Simulation summary

NbCs2F4 in I4/mmm / DFT-PBEsol / bulk modulus: 44 GPa
Zr2MoIn in P4/mmm / DFT-HSE06 / density of states within about 0.2 eV of the Fermi level: 0.435 states/eV per atom / mean Fermi velocity: 4.651 10⁵ m/s / shear modulus (Hill average): 45.45 GPa / Young's modulus (Hill average): 121.6 GPa / elastic constant C11: 217.5 GPa / elastic constant C12: 90.22 GPa
La2C2N4ClF in Pm / PET-MAD-S 1.6 (machine-learned potential) / volume: 15.3 Å³/atom
In3AlP3As in R3m / DFT-HSE06 / energy of formation: -0.41 eV/atom
TaAgPtPd in I-4m2, on the lattice of TaRhPtPd / DFT-r2SCAN / density of states within about 0.2 eV of the Fermi level: 0.879 states/eV per atom / mean Fermi velocity: 2.447 10⁵ m/s / Drude plasma energy (mean over directions): 3.918 eV / Drude plasma energy (in the basal plane): 4.348 eV / Drude plasma energy (along c): 2.869 eV / resistivity times mean free path, ρλ (mean over directions): 10.48 10⁻¹⁶ Ω m²
ScAlPAs in R3m / DFT-r2SCAN / hole mass (harmonic mean over directions): 0.409 m_e
ScHBr2 in P6_3/mmc / HSE06+D3(BJ) / theoretical band gap: 3.49 eV
Ni2MnPt6Fe3 in C2/m / MS0 (remark: not the ground state) / net moment: 1.48 μB/atom
CsYIn2I4Br2 in P1, +2% uniaxial strain along [001], other dimensions held / DFT (LDA) / energy relative to the unstrained cell: 0.684 meV/atom / uniaxial stress, positive in tension: 0.248 GPa
AlAuSc2 in P4/mmm / DFT-PBEsol / lowest optical phonon at the zone centre (negative if imaginary): 98.35 cm⁻¹
MgLuNS in P4/mmm / DFT-r2SCAN / mean electron mass: 0.31 m_e
B2NP in P-4m2, at 6 GPa / GFN1-xTB (tight binding) / volume: 8.6 Å³/atom